First-principles data

BaCaMo<sub>2</sub>O<sub>8</sub> (space group I-4)
functional: HSE06 hybrid DFT
E<sub>onset</sub> (α = 10 μm⁻¹): 5.476 eV
optical reflectivity at a wavelength of 589 nm: 11.58 %
refractive index at a wavelength of 589 nm: 2.032
extinction coefficient at 589 nm: 0.000
refractive index at a wavelength of 193 nm: 2.073
extinction coefficient at 193 nm: 1.339

cotunnite HfO<sub>2</sub> (space group Pnma), uniaxial strain ∥ [010]: +2%
functional: SCAN
E<sub>onset</sub> (α = 10 μm⁻¹): 5.575 eV
optical reflectivity at a wavelength of 589 nm: 16.16 %
refractive index at a wavelength of 589 nm: 2.344
extinction coefficient at 589 nm: 0.000
refractive index at a wavelength of 193 nm: 3.317
extinction coefficient at 193 nm: 0.703
measured: unstrained HfO2 (phase not stated): refractive index 1.95 (infrared)

La<sub>6</sub>IrO<sub>12</sub> (space group R-3), biaxially strained by +3% in the (0001) plane
functional: revPBE0
E<sub>onset</sub> (α = 10 μm⁻¹): 3.432 eV
optical reflectivity at a wavelength of 589 nm: 13.86 %
refractive index at a wavelength of 589 nm: 2.186
extinction coefficient at 589 nm: 0.000
refractive index at a wavelength of 193 nm: 2.459
extinction coefficient at 193 nm: 0.166

Cu2BiSbS2Cl4 (space group Amm2)
functional: BEEF-vdW
E<sub>onset</sub> (α = 10 μm⁻¹): 1.701 eV
optical reflectivity at a wavelength of 589 nm: 30.17 %
refractive index at a wavelength of 589 nm: 3.240
extinction coefficient at 589 nm: 0.762
refractive index at a wavelength of 193 nm: 1.415
extinction coefficient at 193 nm: 1.753

Sr<sub>2</sub>Ca<sub>2</sub>AsBiO (space group I4mm), biaxially strained by -1.5% in the (110) plane
functional: r2SCAN meta-GGA
E<sub>onset</sub> (α = 10 μm⁻¹): 2.388 eV
optical reflectivity at a wavelength of 589 nm: 27.99 %
refractive index at a wavelength of 589 nm: 3.231
refractive index at a wavelength of 193 nm: 1.361
extinction coefficient at 193 nm: 1.884

scheelite HfGeO<sub>4</sub>, biaxially strained by +2.4% in the (110) plane
functional: DFT (PBEsol)
E<sub>onset</sub> (α = 10 μm⁻¹): 4.472 eV
optical reflectivity at a wavelength of 589 nm: 14.83 %
refractive index at a wavelength of 589 nm: 2.252
extinction coefficient at 589 nm: 0.000
refractive index at a wavelength of 193 nm: 2.868
extinction coefficient at 193 nm: 0.928

Tl<sub>2</sub>LiAgBr<sub>2</sub>Cl<sub>2</sub> (space group Pmm2), in the Cs<sub>2</sub>LiAgBr<sub>2</sub>Cl<sub>2</sub> lattice
functional: HSE06 hybrid DFT
E<sub>onset</sub> (α = 10 μm⁻¹): 4.086 eV
optical reflectivity at a wavelength of 589 nm: 11.87 %
refractive index at a wavelength of 589 nm: 2.051
extinction coefficient at 589 nm: 0.000
refractive index at a wavelength of 193 nm: 2.341
extinction coefficient at 193 nm: 1.507

Yb2FeH6 (space group Fm-3m)
functional: optPBE-vdW
E<sub>onset</sub> (α = 10 μm⁻¹): 3.926 eV
optical reflectivity at a wavelength of 589 nm: 17.54 %
refractive index at a wavelength of 589 nm: 2.439
extinction coefficient at 589 nm: 0.064
refractive index at a wavelength of 193 nm: 1.940
extinction coefficient at 193 nm: 1.198

LiNbCoAl (space group F-43m), uniaxial strain ∥ [110]: -1.6%
functional: HSE06 hybrid DFT
E<sub>onset</sub> (α = 10 μm⁻¹): 1.770 eV
optical reflectivity at a wavelength of 589 nm: 55.60 %
refractive index at a wavelength of 589 nm: 6.445
extinction coefficient at 589 nm: 1.623
refractive index at a wavelength of 193 nm: 1.671
extinction coefficient at 193 nm: 2.090

NaCuC<sub>2</sub> (space group P4/mmm)
functional: r2SCAN meta-GGA
E<sub>onset</sub> (α = 10 μm⁻¹): 2.028 eV
optical reflectivity at a wavelength of 589 nm: 23.00 %
refractive index at a wavelength of 589 nm: 2.709
extinction coefficient at 589 nm: 0.562
refractive index at a wavelength of 193 nm: 1.451
extinction coefficient at 193 nm: 0.544

WSCl<sub>4</sub> (space group P-1)
functional: rev-vdW-DF2
E<sub>onset</sub> (α = 10 μm⁻¹): 1.991 eV
optical reflectivity at a wavelength of 589 nm: 27.56 %
refractive index at a wavelength of 589 nm: 3.100
extinction coefficient at 589 nm: 0.555
refractive index at a wavelength of 193 nm: 1.604
extinction coefficient at 193 nm: 0.858

Xe (space group Im-3m), under 1 GPa
functional: rVV10
E<sub>onset</sub> (α = 10 μm⁻¹): 6.735 eV
optical reflectivity at a wavelength of 589 nm: 7.751 %
refractive index at a wavelength of 589 nm: 1.772
extinction coefficient at 589 nm: 0.000
refractive index at a wavelength of 193 nm: 2.306
extinction coefficient at 193 nm: 0.115
measured: Xe (solid, Fm-3m) at ambient pressure: refractive index 1.485 (at 589 nm, 80 K)

Be<sub>8</sub>CoIrAl<sub>2</sub> (space group P-4m2), under 6 GPa
functional: DFT (PBEsol)
E<sub>onset</sub> (α = 10 μm⁻¹): 1.080 eV
optical reflectivity at a wavelength of 589 nm: 49.04 %
refractive index at a wavelength of 589 nm: 4.770
extinction coefficient at 589 nm: 2.038
refractive index at a wavelength of 193 nm: 2.063
extinction coefficient at 193 nm: 2.636

metacinnabar (HgS)
functional: mBJ
E<sub>onset</sub> (α = 10 μm⁻¹): 2.221 eV
optical reflectivity at a wavelength of 589 nm: 21.41 %
refractive index at a wavelength of 589 nm: 2.642
extinction coefficient at 589 nm: 0.428
refractive index at a wavelength of 193 nm: 2.453
extinction coefficient at 193 nm: 0.806
measured: refractive index 3.37 (at 589 nm, cation coordination 4, mean if anisotropic)

PtC<sub>2</sub>O<sub>4</sub> (space group P2<sub>1</sub>/c)
functional: evGW@r²SCAN
E<sub>onset</sub> (α = 10 μm⁻¹): 4.705 eV
optical reflectivity at a wavelength of 589 nm: 9.535 %
refractive index at a wavelength of 589 nm: 1.893
extinction coefficient at 589 nm: 0.000
refractive index at a wavelength of 193 nm: 1.555
extinction coefficient at 193 nm: 0.172

zinc-blende SiSn
functional: B3LYP
remark: doubtful: the result may have an error that comes from the set-up or the analysis
E<sub>onset</sub> (α = 10 μm⁻¹): 2.249 eV
optical reflectivity at a wavelength of 589 nm: 41.09 %
refractive index at a wavelength of 589 nm: 4.557
extinction coefficient at 589 nm: 0.248
refractive index at a wavelength of 193 nm: 0.897
extinction coefficient at 193 nm: 2.719

Li<sub>3</sub>BiO<sub>4</sub> (space group I-43m), in the Li<sub>3</sub>NbO<sub>4</sub> lattice
functional: DFT (PBEsol)
E<sub>onset</sub> (α = 10 μm⁻¹): 2.118 eV
optical reflectivity at a wavelength of 589 nm: 20.36 %
refractive index at a wavelength of 589 nm: 2.549
extinction coefficient at 589 nm: 0.455
refractive index at a wavelength of 193 nm: 2.903
extinction coefficient at 193 nm: 0.454

AgGa<sub>2</sub>PSe<sub>2</sub> (space group I-4m2)
functional: DFT (PBEsol)
E<sub>onset</sub> (α = 10 μm⁻¹): 1.980 eV
optical reflectivity at a wavelength of 589 nm: 31.06 %
refractive index at a wavelength of 589 nm: 3.419
extinction coefficient at 589 nm: 0.557
refractive index at a wavelength of 193 nm: 1.920
extinction coefficient at 193 nm: 2.403

Li<sub>2</sub>CuPS<sub>4</sub> (space group I-42m)
functional: SOGGA11
E<sub>onset</sub> (α = 10 μm⁻¹): 2.185 eV
optical reflectivity at a wavelength of 589 nm: 28.30 %
refractive index at a wavelength of 589 nm: 3.249
extinction coefficient at 589 nm: 0.264
refractive index at a wavelength of 193 nm: 2.074
extinction coefficient at 193 nm: 1.213

CO<sub>2</sub> (space group Cmce)
functional: MS-B86bl
E<sub>onset</sub> (α = 10 μm⁻¹): 8.329 eV
optical reflectivity at a wavelength of 589 nm: 4.660 %
refractive index at a wavelength of 589 nm: 1.551
extinction coefficient at 589 nm: 0.000
refractive index at a wavelength of 193 nm: 1.784
extinction coefficient at 193 nm: 0.000
measured: CO2 (solid, Pa-3): refractive index 1.41 (at 589 nm)

Cu<sub>2</sub>BiSbS<sub>2</sub>F<sub>4</sub> (space group Amm2)
functional: r2SCAN meta-GGA
E<sub>onset</sub> (α = 10 μm⁻¹): 2.663 eV
optical reflectivity at a wavelength of 589 nm: 22.53 %
refractive index at a wavelength of 589 nm: 2.807
extinction coefficient at 589 nm: 0.005
refractive index at a wavelength of 193 nm: 2.211
extinction coefficient at 193 nm: 1.570

MgPb<sub>3</sub>S<sub>2</sub>SeTe (space group I4mm)
functional: TPSS
E<sub>onset</sub> (α = 10 μm⁻¹): 1.560 eV
optical reflectivity at a wavelength of 589 nm: 45.53 %
refractive index at a wavelength of 589 nm: 4.648
extinction coefficient at 589 nm: 1.495
refractive index at a wavelength of 193 nm: 1.219
extinction coefficient at 193 nm: 1.935

BeCd3Se2Te2 (space group Pmm2), on the lattice of BeHg3Se2Te2
functional: DFT (PBEsol)
E<sub>onset</sub> (α = 10 μm⁻¹): 2.106 eV
optical reflectivity at a wavelength of 589 nm: 29.04 %
refractive index at a wavelength of 589 nm: 3.264
extinction coefficient at 589 nm: 0.468
refractive index at a wavelength of 193 nm: 1.606
extinction coefficient at 193 nm: 2.147

anatase TiO2 (space group I41/amd), -0.5% uniaxial strain along [100]
functional: DFT (PBEsol)
E<sub>onset</sub> (α = 10 μm⁻¹): 3.065 eV
refractive index at a wavelength of 589 nm: 2.774
extinction coefficient at 589 nm: 0.000
refractive index at a wavelength of 193 nm: 2.251
extinction coefficient at 193 nm: 0.886
measured: unstrained TiO2 (anatase, I41/amd): refractive index 2.55 (in air)

ZrSeTe (space group I212121)
functional: TPSS
E<sub>onset</sub> (α = 10 μm⁻¹): 1.784 eV
optical reflectivity at a wavelength of 589 nm: 33.70 %
refractive index at a wavelength of 589 nm: 3.593
extinction coefficient at 589 nm: 0.762
refractive index at a wavelength of 193 nm: 1.389
extinction coefficient at 193 nm: 1.171

CdMg<sub>3</sub>O<sub>4</sub> (space group Pmm2)
functional: HLE17
E<sub>onset</sub> (α = 10 μm⁻¹): 3.860 eV
optical reflectivity at a wavelength of 589 nm: 7.364 %
refractive index at a wavelength of 589 nm: 1.745
extinction coefficient at 589 nm: 0.000
refractive index at a wavelength of 193 nm: 1.724
extinction coefficient at 193 nm: 0.307

orthorhombic CaZrO<sub>3</sub>, uniaxial strain ∥ [010]: -0.8%
functional: DFT (PBEsol)
E<sub>onset</sub> (α = 10 μm⁻¹): 4.400 eV
optical reflectivity at a wavelength of 589 nm: 15.04 %
refractive index at a wavelength of 589 nm: 2.267
extinction coefficient at 589 nm: 0.000
refractive index at a wavelength of 193 nm: 2.145
extinction coefficient at 193 nm: 1.549
measured: unstrained CaZrO3 (orthorhombic perovskite, Pnma): refractive index 2.06 (at 589 nm, greatest principal value)

Cu2CoI4 (space group Fmm2), +2.25% biaxial strain in the (001) plane, other dimensions held
functional: HSE06 hybrid DFT
E<sub>onset</sub> (α = 10 μm⁻¹): 2.722 eV
optical reflectivity at a wavelength of 589 nm: 16.91 %
refractive index at a wavelength of 589 nm: 2.397
extinction coefficient at 589 nm: 0.000
refractive index at a wavelength of 193 nm: 2.398
extinction coefficient at 193 nm: 0.667

Mg<sub>2</sub>ZnCdO<sub>4</sub> (space group C2/m)
functional: r2SCAN meta-GGA
E<sub>onset</sub> (α = 10 μm⁻¹): 3.868 eV
optical reflectivity at a wavelength of 589 nm: 11.27 %
refractive index at a wavelength of 589 nm: 2.010
extinction coefficient at 589 nm: 0.000
refractive index at a wavelength of 193 nm: 2.075
extinction coefficient at 193 nm: 0.615

PbZrO<sub>3</sub> (space group R-3c)
functional: DFT (PBEsol)
E<sub>onset</sub> (α = 10 μm⁻¹): 3.167 eV
optical reflectivity at a wavelength of 589 nm: 22.80 %
refractive index at a wavelength of 589 nm: 2.828
extinction coefficient at 589 nm: 0.000
refractive index at a wavelength of 193 nm: 2.460
extinction coefficient at 193 nm: 2.274
measured: PbZrO3 (Pbam): refractive index 2.16 (at 589 nm, least principal value)

InAlCl6 (space group C2), +1% uniaxial strain along [100]
functional: DD-PBE0
E<sub>onset</sub> (α = 10 μm⁻¹): 6.878 eV
optical reflectivity at a wavelength of 589 nm: 7.253 %
refractive index at a wavelength of 589 nm: 1.737
extinction coefficient at 589 nm: 0.000
refractive index at a wavelength of 193 nm: 2.038
extinction coefficient at 193 nm: 0.000

CdAs<sub>2</sub> (space group I4<sub>1</sub>22), biaxially strained by +1% in the (110) plane
functional: r²SCAN+D3(BJ)
E<sub>onset</sub> (α = 10 μm⁻¹): 1.820 eV
optical reflectivity at a wavelength of 589 nm: 43.29 %
refractive index at a wavelength of 589 nm: 4.656
extinction coefficient at 589 nm: 0.922
refractive index at a wavelength of 193 nm: 1.243
extinction coefficient at 193 nm: 2.234